Simulation summary

Rh2NiAl [Fm-3m, cubic], (110) face, 4.2 Å thick film / LDA / workfunction: 4.97 eV